PBEsol predicts that In4AlP3Sb2 (Imm2) (at 6 GPa) has a V/N of 25.4 Å³ per atom.
r2SCAN gives K2NaBr3 (#71) a calculated bandgap energy of 4.89 eV.